{"compound": "Ga2 Ge3 Ru1 Ti3", "space_group": "P21, #4", "method": "r2SCAN meta-GGA", "V/N [A^3/atom]": 16.7}
{"compound": "SrRh2Ge4", "space_group": "P21/c", "method": "r2SCAN meta-GGA", "V/N [A^3/atom]": 18.7}
{"compound": "Pd6 Sb1 V1", "space_group": "Fm-3m, #225", "method": "r2SCAN meta-GGA", "V/N [A^3/atom]": 15.5}
{"compound": "C2 Hf1 Zr3", "space_group": "Amm2, #38", "method": "r2SCAN meta-GGA", "V/N [A^3/atom]": 17.0}